In experiments on CdMoTeO6 (P-421m), the band gap is 3.59 eV (tetragonal). Within HSE06, CdMoTeO6 (cadmium telluromolybdate) in P-42_1m is found to have a calculated band gap of 4.53 eV. Within G0W0 from r2SCAN, ZnB12O24H10 in P2_1/c (r2SCAN+rVV10 optimized structure) is found to have a calculated band gap of 9.52 eV.